Simulation summary

Crystal; Space group; Case; Functional; Remark; Result
a-SiCN:H (39 at.% H, Si36N22C28H54); -; reaction Si-N + HF → Si-F + H-N of one molecule with one Si-N bond, avg. over 3 typical bond sites; r2SCAN+rVV10; "barely checked against measurements; the glass is a bond-switching model; probably about 0.2 eV too low, to judge by coupled cluster on molecules; at some sites the attacked bond doesn't fully break; at some sites a higher saddle may lie on the way"; "energy of the activated complex relative to the free gas and the bare glass 0.77 eV; reaction barrier measured from the molecule's most stable state beside the bond 1.30 eV"
Ru at the Σ3 (110) twist grain boundary in bcc Mo; -; one solute atom per 0.84 nm²; RPBE; only its sign in r2SCAN was checked against measurements; Rice-Wang strengthening energy per solute atom (positive = strengthening, negative = embrittling), solute in its most stable site on either fracture surface -0.21 eV
neutral complex [MoO2(C2H4NO2)(OH)(H2O)] in water; -; "distorted octahedral, singlet, ligand bound by 1 amine N and 1 carboxyl O; ligand, in any protonation state: glycinate"; ωB97M-V/SMD//B3LYP-D4 with no outer waters; -; "q_IAO(Mo) 1.86 e; intrinsic atomic orbital charge on the glycinate ligand -0.40 e; ⟨q_IAO(O_oxo)⟩ -0.60 e; IAO fragment charge of the hydroxido ligand -0.38 e; q_IAO(H2O ligand) 0.11 e; IAO charge on the most positive H 0.430 e"
OH-terminated α-cristobalite SiO2(101) bearing 4.9 single Si–OH groups per square nanometer; -; "N atom (in C6H17N2OZr; bonded to 2 C and Zr; one of 2 alike) of the adsorbed product of the step O-Zr(NEtMe)3* + H2O → O-Zr(NEtMe)2(OH)* + HNEtMe (earlier: Zr(NEtMe)4 binds at O-H and loses NEtMe as HNEtMe), coverage 0.61 × 10¹⁴ cm⁻²"; HSE06 ΔSCF on r2SCAN+rVV10 geometries; "its lab check passed, but had no case like this; the product may have lower forms"; nitrogen 1s ionisation energy referred to the adsorbate-free surface's vacuum level after calibration against a single measured line 402.76 eV
bare (010) surface of NiSi (space group Pnma, b < a and b < c); -; "C atom (in C2H5Ga; bonded to 3 H and C) of reacted GaEt3 (split into C2H5Ga (on Ni) and 2 × C2H5 (on Si)), coverage 0.89 × 10¹⁴ cm⁻²"; RPBE ΔSCF on r2SCAN+rVV10 geometries; "not checked against measurements; the thin slab distorts; the surface is metastable, as it has a lower form; other products may be lower"; C 1s binding energy shift relative to C bonded to 3 H and C in gas-phase triethylgallium, after adding the work function of the adsorbate-free surface -0.70 eV
ZnCl2 adsorbed on hydroxylated wurtzite ZnO(10-10), with 3.0 terminal OH, 3.0 bridging OH and 3.0 H2O per nm²; -; coverage 0.75 per nm², intact; r2SCAN+rVV10; a bond of the surface opens; "shortest Zn-O bond length between adsorbate and surface 1.99 angstrom; minimum H-bond length, surface O-H···Cl (H···acceptor distance) 2.10 angstrom; largest Zn-Cl bond length change upon adsorption 0.211 angstrom"
rutile TiO2 with 2 Ce for Ti in 8 formula units; -; one quasi-random cell, stress-free, space group P1, the ideal rutile cell's axes a ≤ b, single domain at 0 K and fixed strain; DFT-LDA; "the same calculation in r2SCAN+rVV10 missed its lab check; the rutile cell is partly reconstructed; the cell is polar, so this may be a frozen ferroelectric's response; undoped rutile TiO2 comes out much too soft"; "lowest principal value of the static dielectric constant κ 53.5; second-largest eigenvalue of the total (electronic + ionic) dielectric tensor 59.8; largest eigenvalue of the static dielectric tensor 70.0"
adsorbed SiI2CH3 on Si-terminated C54-TiSi2(111); -; -; RPBE//rev-vdW-DF2; the same calculation in rev-vdW-DF2 missed its lab check; ΔE_f [CH4(g)/SiH4(g)/HI(g)/H2(g) reference] -1.04 eV
self-supporting (001)-cut sheet of tetragonal anatase (I41/amd) TiO2 made up of 8 layers of cations; -; bare surfaces; HSE06 on r2SCAN+rVV10 geometries; "this method missed its lab check; the k-mesh can miss a band edge"; IP (bulk VBM, average of both sides) 7.93 eV
a-Ga-Zn-O (cation ratio Ga:Zn = 5:1); -; "Ga atom (bonded to 5 O; 2.88 Å from the defect) at an O vacancy holding two H (charge 0; as two H on metals; the missing O was bonded to 2 Ga and 2 Zn; nearest metals Zn at 1.8 Å, Ga at 2.0 Å, Ga at 2.1 Å, Zn at 2.3 Å and Ga at 3.3 Å)"; r2SCAN meta-GGA; "not checked against measurements; a learned potential made the glass; with the core hole its sign may differ"; "Ga 1s binding energy shift in the initial-state approximation, relative to the Ga mean in the pristine film 0.17 eV; initial-state Ga 1s core-level binding energy shift relative to the same atom in the defect-free structure 0.07 eV"
amorphous indium gallium oxide (1:5 In:Ga) with one O replaced by N; -; on a threefold-coordinated O site with Ga neighbors at 1.87, 1.91 and 1.92 Å in the pristine host; HISS; "a learned potential made the glass; not checked against measurements, and a related check on crystals missed; one site in one model"; "(+/-) defect level below the bottom of the conduction band 1.17 eV; (+/-) defect level above the top of the valence band 3.05 eV"
Cu2O; Pn-3m, no. 224; point defect P_{Cu}, chemical potentials referenced to the elemental phases; HSE06 hybrid DFT; not checked against measurements; "E_form (E_F at midgap) 1.68 eV; lowest-formation-energy charge state at midgap 1 e; ΔE_f(q = +1) with the Fermi energy at the VBM 0.66 eV; ΔE_f(q = -1) with the Fermi energy at the VBM 2.75 eV; ΔE_f(q = -2) with the Fermi energy at the VBM 4.25 eV"